First-principles data

DD-RSH-CAM gives P-site Sn in tetragonal ordered In0.5Al0.5P [P-4m2] a shortest Sn–Al separation, defect charge -1 of 2.57 Å and a Sn displacement from the ideal lattice site, charge state -1 of 0.03 Å.